DFT results

When Ir-193 Moessbauer spectrometry of tetragonal intermetallic YSc₂Ir₃ (space group No. 123) is calculated with r²SCAN, the mean isomer shift δ with respect to metallic iridium is 1.19 mm/s.